Zr3Ru2NiGa3 [P-62m], (10-10) surface plane, 18.4 Å film; optPBE-vdW (remark: doubtful: it includes the strain energy of another functional's geometry); γ_surf: 2.01 J/m^2